Calculations on the etch step *Ru + *F → RuF(g) (the Ru is an adatom, and takes F from the terrace) on (10-10) surface of ruthenium carrying 1.1 F per nm² on the terrace (cell area 0.92 nm²) with RPBE//r2SCAN+rVV10 (remark: not checked against measurements; its electronic state is in doubt; r2SCAN+rVV10's magnetism here may be an artefact; the saddle may be that of another motion) yield an activation barrier of 0.12 eV and an E_a,rev (from the adsorbed products) of -0.04 eV.
Calculations on Ir on In's site in bixbyite In2O3 (space group Ia-3) (charge +3, spin 3/2, on the In site with 6 O at a mean 2.18 Å, about S6 symmetry, nucleus: Ir with 6 O at 1.93 Å, part of the defect and with the most spin) with PBEsol on HSE06 geometries (remark: transition-metal guests' couplings missed their lab check; the orbital term is left out, and may be large; the isotropic part lacks core polarization) yield an anisotropic ¹⁹³Ir hyperfine constant b (A∥ = a + 2b) of 0.34 MHz.